DFT results

polar o-HfO<sub>2</sub> co-doped on the cation sublattice with La (12.5%) and Mo (6.25%), all stresses relaxed to zero, one SQS model Hf<sub>26</sub>La<sub>4</sub>Mo<sub>2</sub>O<sub>64</sub>, homogeneous (not domain-wall) switching with polar and spacer layers swapped by LDA (remark: the same calculation in r2SCAN+rVV10 missed its lab check; real films switch at far lower fields) -> intrinsic coercive field from the path's steepest slope (forward) 9.1 MV/cm, intrinsic coercive field from the path's steepest slope (backward) 4.8 MV/cm
wurtzite ZnO with 4.17% Mg on the cation sublattice, σ = 0, Zn<sub>46</sub>Mg<sub>2</sub>O<sub>48</sub> SQS (one configuration), homogeneous P reversal, wurtzite → h-BN-like → inverted wurtzite by r2SCAN+rVV10 (remark: this method missed its lab check; real films switch at far lower fields) -> intrinsic coercive field from the path's steepest slope (forward) 17.3 MV/cm, intrinsic coercive field from the path's steepest slope (backward) 17.2 MV/cm
polar orthorhombic (Pca21) Hf<sub>0.5</sub>Zr<sub>0.5</sub>O<sub>2</sub> with Gd on 6.25% of the cation sites and compensating vacancies on 1.56% of the O sites, 0% biaxially strained (001) film, disorder represented by a single Hf<sub>15</sub>Zr<sub>15</sub>Gd<sub>2</sub>O<sub>63</sub> SQS, concerted polarization flip via Pbcm as the oxygens pass between cations from one side of their plane to the other by LDA (remark: the same calculation in r2SCAN+rVV10 missed its lab check; real films switch at far lower fields) -> intrinsic coercive field from the path's steepest slope (forward) 17.6 MV/cm, intrinsic coercive field from the path's steepest slope (backward) 17.1 MV/cm
wurtzite AlN with 16.7% B on the cation sublattice, (0001) layer under equibiaxial strain of +2%, one Al<sub>40</sub>B<sub>8</sub>N<sub>48</sub> special quasi-random cell, domain-wall-free polarity inversion through the h-BN-like layered structure by r²SCAN (remark: the same calculation in r2SCAN+rVV10 missed its lab check; real films switch at far lower fields) -> intrinsic coercive field from the path's steepest slope (forward) 32.1 MV/cm, intrinsic coercive field from the path's steepest slope (backward) 31.9 MV/cm
polar orthorhombic ZrO<sub>2</sub> with Ti substituting for 6.25% of the cations, uniform switching through the tetragonal structure, (001) film, ε<sub>biax</sub> = -1%, one quasirandom Zr<sub>30</sub>Ti<sub>2</sub>O<sub>64</sub> cell by r²SCAN (remark: the same calculation in r2SCAN+rVV10 missed its lab check; real films switch at far lower fields) -> intrinsic coercive field from the path's steepest slope (forward) 8.0 MV/cm, intrinsic coercive field from the path's steepest slope (backward) 10.8 MV/cm
polar orthorhombic (Pca21) ZrO<sub>2</sub> with Y on 6.25% of the cation sites and compensating vacancies on 1.56% of the O sites, +2% biaxially strained (001) film, disorder represented by a single Zr<sub>30</sub>Y<sub>2</sub>O<sub>63</sub> SQS, concerted polarization flip via Pbcm as the oxygens pass between cations from one side of their plane to the other by LDA (remark: the same calculation in r2SCAN+rVV10 missed its lab check; real films switch at far lower fields) -> intrinsic coercive field from the path's steepest slope (forward) 14.7 MV/cm, intrinsic coercive field from the path's steepest slope (backward) 13.9 MV/cm
polar orthorhombic (Pca21) ZrO<sub>2</sub> with Ba on 3.12% of the cation sites and compensating vacancies on 1.56% of the O sites, 0% biaxially strained (001) film, disorder represented by a single Zr<sub>31</sub>BaO<sub>63</sub> SQS, concerted polarization flip via Pbcm as the oxygens pass between cations from one side of their plane to the other by GGA-PBEsol (remark: the same calculation in r2SCAN+rVV10 missed its lab check; real films switch at far lower fields) -> intrinsic coercive field from the path's steepest slope (forward) 16.0 MV/cm, intrinsic coercive field from the path's steepest slope (backward) 15.1 MV/cm
wurtzite AlN with 8.33% Nd on the cation sublattice, σ = 0, Al<sub>44</sub>Nd<sub>4</sub>N<sub>48</sub> SQS (one configuration), homogeneous P reversal, wurtzite → h-BN-like → inverted wurtzite by r²SCAN (remark: the same calculation in r2SCAN+rVV10 missed its lab check; real films switch at far lower fields) -> intrinsic coercive field from the path's steepest slope (forward) 32.2 MV/cm, intrinsic coercive field from the path's steepest slope (backward) 31.9 MV/cm
polar orthorhombic (Pca21) Hf<sub>0.5</sub>Zr<sub>0.5</sub>O<sub>2</sub> with Bi on 12.5% of the cation sites and compensating vacancies on 3.12% of the O sites, σ = 0, Hf<sub>14</sub>Zr<sub>14</sub>Bi<sub>4</sub>O<sub>62</sub> SQS (one configuration), homogeneous P reversal through Pbcm, O anions traversing the metal planes by r2SCAN+rVV10 (remark: this method missed its lab check; real films switch at far lower fields) -> intrinsic coercive field from the path's steepest slope (forward) 16.1 MV/cm, intrinsic coercive field from the path's steepest slope (backward) 14.3 MV/cm
polar o-HfO<sub>2</sub> co-doped on the cation sublattice with La (6.25%) and Mo (3.12%), all stresses relaxed to zero, one SQS model Hf<sub>29</sub>La<sub>2</sub>MoO<sub>64</sub>, homogeneous (not domain-wall) switching with polar and spacer layers swapped by r2SCAN+rVV10 (remark: this method missed its lab check; another path to the same state is lower; real films switch at far lower fields) -> intrinsic coercive field from the path's steepest slope (forward) 12.1 MV/cm, intrinsic coercive field from the path's steepest slope (backward) 12.1 MV/cm
Zn-Ta co-doped wurtzite AlN with 4.17% Zn and 2.08% Ta on the cation sites, σ = 0, Al<sub>45</sub>Zn<sub>2</sub>TaN<sub>48</sub> SQS (one configuration), homogeneous P reversal, wurtzite → h-BN-like → inverted wurtzite by r2SCAN+rVV10 (remark: this method missed its lab check; real films switch at far lower fields) -> intrinsic coercive field from the path's steepest slope (forward) 29.0 MV/cm, intrinsic coercive field from the path's steepest slope (backward) 28.9 MV/cm
polar orthorhombic (Pca21) ZrO2 with Mg on 3.12% of the cation sites and compensating vacancies on 1.56% of the O sites, (111) film at +1% biaxial strain, one quasi-random Zr31MgO63 cell, uniform polarization reversal through the tetragonal structure by LDA (remark: the same calculation in r2SCAN+rVV10 missed its lab check; real films switch at far lower fields) -> intrinsic coercive field from the path's steepest slope (forward) 7.4 MV/cm, intrinsic coercive field from the path's steepest slope (backward) 6.4 MV/cm
polar orthorhombic (Pca21) Hf0.5Zr0.5O2 with W on 6.25% of the cation sites and compensating vacancies on 3.12% of the cation sites, stress-free, one quasi-random Zr15Hf14W2O64 cell, uniform polarization reversal with the polar and spacer layers swapping roles by r2SCAN+rVV10 (remark: this method missed its lab check; another path to the same state is lower; real films switch at far lower fields) -> intrinsic coercive field from the path's steepest slope (forward) 13.5 MV/cm, intrinsic coercive field from the path's steepest slope (backward) 13.3 MV/cm
polar orthorhombic Hf<sub>0.5</sub>Zr<sub>0.5</sub>O<sub>2</sub> with Ti substituting for 12.5% of the cations, no applied stress, one quasirandom Hf<sub>14</sub>Zr<sub>14</sub>Ti<sub>4</sub>O<sub>64</sub> supercell, single-domain homogeneous reversal by way of the T phase (P4_2/nmc) by r²SCAN (remark: the same calculation in r2SCAN+rVV10 missed its lab check; the tetragonal structure is distorted; real films switch at far lower fields) -> intrinsic coercive field from the path's steepest slope (forward) 10.2 MV/cm, intrinsic coercive field from the path's steepest slope (backward) 8.0 MV/cm
orthorhombic Pca2_1 Hf<sub>0.5</sub>Zr<sub>0.5</sub>O<sub>2</sub> with Gd and Sc on 3.12% and 3.12% of the cation sites and compensating V_O on 1.56% of the O sites, σ = 0, Hf<sub>15</sub>Zr<sub>15</sub>GdScO<sub>63</sub> SQS (one configuration), homogeneous P reversal through Pbcm, O anions traversing the metal planes by GGA-PBEsol (remark: the same calculation in r2SCAN+rVV10 missed its lab check; real films switch at far lower fields) -> intrinsic coercive field from the path's steepest slope (forward) 16.5 MV/cm, intrinsic coercive field from the path's steepest slope (backward) 17.1 MV/cm
wurtzite GaN with 33.3% Sc on the cation sublattice, (0001) layer under equibiaxial strain of -3%, one Ga<sub>32</sub>Sc<sub>16</sub>N<sub>48</sub> special quasi-random cell, domain-wall-free polarity inversion through the h-BN-like layered structure by LDA (remark: the same calculation in r2SCAN+rVV10 missed its lab check; real films switch at far lower fields) -> intrinsic coercive field from the path's steepest slope (forward) 40.0 MV/cm, intrinsic coercive field from the path's steepest slope (backward) 43.0 MV/cm
polar orthorhombic (Pca21) HfO2 with Zr on 75% of the cation sites, stress-free, one quasi-random Zr24Hf8O64 cell, uniform polarization reversal through the tetragonal structure by r2SCAN+rVV10 (remark: this method missed its lab check; real films switch at far lower fields) -> intrinsic coercive field from the path's steepest slope (forward) 12.8 MV/cm, intrinsic coercive field from the path's steepest slope (backward) 12.8 MV/cm
polar orthorhombic HfO<sub>2</sub> with Ce substituting for 6.25% of the cations, +2% biaxially strained (111) film, disorder represented by a single Hf<sub>30</sub>Ce<sub>2</sub>O<sub>64</sub> SQS, concerted polarization flip via Pbcm as the oxygens pass between cations from one side of their plane to the other by GGA-PBEsol (remark: the same calculation in r2SCAN+rVV10 missed its lab check; real films switch at far lower fields) -> intrinsic coercive field from the path's steepest slope (forward) 17.8 MV/cm, intrinsic coercive field from the path's steepest slope (backward) 18.2 MV/cm
wurtzite Al<sub>0.67</sub>Sc<sub>0.33</sub>N with 8.33% La on the cation sublattice, (0001) layer under equibiaxial strain of +1%, one Al<sub>28</sub>Sc<sub>16</sub>La<sub>4</sub>N<sub>48</sub> special quasi-random cell, domain-wall-free polarity inversion through the h-BN-like layered structure by r2SCAN+rVV10 (remark: this method missed its lab check; real films switch at far lower fields) -> intrinsic coercive field from the path's steepest slope (forward) 22.8 MV/cm, intrinsic coercive field from the path's steepest slope (backward) 23.5 MV/cm
polar orthorhombic Hf<sub>0.5</sub>Zr<sub>0.5</sub>O<sub>2</sub> with Ti substituting for 3.12% of the cations, σ = 0, Zr<sub>16</sub>Hf<sub>15</sub>TiO<sub>64</sub> SQS (one configuration), homogeneous P reversal through Pbcm, O anions traversing the metal planes by r²SCAN (remark: the same calculation in r2SCAN+rVV10 missed its lab check; real films switch at far lower fields) -> intrinsic coercive field from the path's steepest slope (forward) 15.7 MV/cm, intrinsic coercive field from the path's steepest slope (backward) 15.7 MV/cm
polar orthorhombic HfO<sub>2</sub> with Ti substituting for 6.25% of the cations, -1% biaxially strained (111) film, disorder represented by a single Hf<sub>30</sub>Ti<sub>2</sub>O<sub>64</sub> SQS, concerted polarization flip via Pbcm as the oxygens pass between cations from one side of their plane to the other by r2SCAN+rVV10 (remark: this method missed its lab check; real films switch at far lower fields) -> intrinsic coercive field from the path's steepest slope (forward) 16.8 MV/cm, intrinsic coercive field from the path's steepest slope (backward) 16.7 MV/cm
polar orthorhombic (Pca21) Hf<sub>0.5</sub>Zr<sub>0.5</sub>O<sub>2</sub> with La on 6.25% of the cation sites and compensating vacancies on 1.56% of the O sites, +3% biaxially strained (111) film, disorder represented by a single Hf<sub>15</sub>Zr<sub>15</sub>La<sub>2</sub>O<sub>63</sub> SQS, concerted polarization flip via Pbcm as the oxygens pass between cations from one side of their plane to the other by GGA-PBEsol (remark: the same calculation in r2SCAN+rVV10 missed its lab check; real films switch at far lower fields) -> intrinsic coercive field from the path's steepest slope (forward) 17.9 MV/cm, intrinsic coercive field from the path's steepest slope (backward) 16.7 MV/cm
Li-Ga co-doped wurtzite ZnO with 4.17% Li and 4.17% Ga on the cation sites, σ = 0, Zn<sub>44</sub>Li<sub>2</sub>Ga<sub>2</sub>O<sub>48</sub> SQS (one configuration), homogeneous P reversal, wurtzite → h-BN-like → inverted wurtzite by LDA (remark: the same calculation in r2SCAN+rVV10 missed its lab check; real films switch at far lower fields) -> intrinsic coercive field from the path's steepest slope (forward) 19.1 MV/cm, intrinsic coercive field from the path's steepest slope (backward) 18.6 MV/cm
polar orthorhombic (Pca21) ZrO2 with Y on 6.25% of the cation sites and F on 3.12% of the anion sites, stress-free, one quasi-random Zr30Y2O62F2 cell, uniform polarization reversal with oxygen crossing the cation planes, through Pbcm by GGA-PBEsol (remark: the same calculation in r2SCAN+rVV10 missed its lab check; real films switch at far lower fields) -> intrinsic coercive field from the path's steepest slope (forward) 14.3 MV/cm, intrinsic coercive field from the path's steepest slope (backward) 14.3 MV/cm
polar orthorhombic (Pca21) Hf0.5Zr0.5O2, (001) film at +3% biaxial strain, one quasi-random Hf16Zr16O64 cell, uniform polarization reversal with the polar and spacer layers swapping roles by GGA-PBEsol (remark: the same calculation in r2SCAN+rVV10 missed its lab check; real films switch at far lower fields) -> intrinsic coercive field from the path's steepest slope (forward) 31.3 MV/cm, intrinsic coercive field from the path's steepest slope (backward) 33.7 MV/cm
orthorhombic Pca2_1 HfO<sub>2</sub> with Y and Ce on 6.25% and 3.12% of the cation sites and compensating V_O on 1.56% of the O sites, all stresses relaxed to zero, one SQS model Hf<sub>29</sub>Y<sub>2</sub>CeO<sub>63</sub>, homogeneous (not domain-wall) switching with polar and spacer layers swapped by r²SCAN (remark: the same calculation in r2SCAN+rVV10 missed its lab check; another path to the same state is lower; real films switch at far lower fields) -> intrinsic coercive field from the path's steepest slope (forward) 13.0 MV/cm, intrinsic coercive field from the path's steepest slope (backward) 10.3 MV/cm
vacancy-compensated Y-doped Pca2₁ ZrO<sub>2</sub> (Y on 12.5% of cation sites, vacancies on 3.12% of O sites) with the dopants filling adjacent cation planes normal to b in turn, stress-free Zr<sub>28</sub>Y<sub>4</sub>O<sub>62</sub> supercell, uniform ferroelectric switching through the tetragonal phase by r²SCAN (remark: the same calculation in r2SCAN+rVV10 missed its lab check; the polar phase is strongly distorted; includes an atom's hop to another site; real films switch at far lower fields) -> intrinsic coercive field from the path's steepest slope (forward) 5.5 MV/cm, intrinsic coercive field from the path's steepest slope (backward) 4.7 MV/cm
wurtzite AlN with 16.7% La on the cation sublattice, (0001) layer under equibiaxial strain of +2%, one Al<sub>40</sub>La<sub>8</sub>N<sub>48</sub> special quasi-random cell, domain-wall-free polarity inversion through the h-BN-like layered structure by GGA-PBEsol (remark: the same calculation in r2SCAN+rVV10 missed its lab check; real films switch at far lower fields) -> intrinsic coercive field from the path's steepest slope (forward) 26.8 MV/cm, intrinsic coercive field from the path's steepest slope (backward) 25.4 MV/cm
wurtzite ZnO with 33.3% Cd on the cation sublattice, σ = 0, Zn<sub>32</sub>Cd<sub>16</sub>O<sub>48</sub> SQS (one configuration), homogeneous P reversal, wurtzite → h-BN-like → inverted wurtzite by r2SCAN+rVV10 (remark: this method missed its lab check; real films switch at far lower fields) -> intrinsic coercive field from the path's steepest slope (forward) 13.8 MV/cm, intrinsic coercive field from the path's steepest slope (backward) 14.0 MV/cm
wurtzite AlN with 16.7% In on the cation sublattice, (0001) layer under equibiaxial strain of +1%, one Al<sub>40</sub>In<sub>8</sub>N<sub>48</sub> special quasi-random cell, domain-wall-free polarity inversion through the h-BN-like layered structure by r2SCAN+rVV10 (remark: this method missed its lab check; real films switch at far lower fields) -> intrinsic coercive field from the path's steepest slope (forward) 35.6 MV/cm, intrinsic coercive field from the path's steepest slope (backward) 35.6 MV/cm
wurtzite Al0.67Sc0.33N with In on 16.7% of the cation sites, stress-free, one quasi-random Al24Sc16In8N48 cell, uniform polarization reversal through the layered hexagonal structure by r2SCAN+rVV10 (remark: this method missed its lab check; real films switch at far lower fields) -> intrinsic coercive field from the path's steepest slope (forward) 15.4 MV/cm, intrinsic coercive field from the path's steepest slope (backward) 15.7 MV/cm
polar orthorhombic (Pca21) Hf<sub>0.5</sub>Zr<sub>0.5</sub>O<sub>2</sub> with Sc on 6.25% of the cation sites and compensating vacancies on 1.56% of the O sites, +2% biaxially strained (111) film, disorder represented by a single Hf<sub>15</sub>Zr<sub>15</sub>Sc<sub>2</sub>O<sub>63</sub> SQS, concerted polarization flip via Pbcm as the oxygens pass between cations from one side of their plane to the other by GGA-PBEsol (remark: the same calculation in r2SCAN+rVV10 missed its lab check; real films switch at far lower fields) -> intrinsic coercive field from the path's steepest slope (forward) 17.4 MV/cm, intrinsic coercive field from the path's steepest slope (backward) 17.6 MV/cm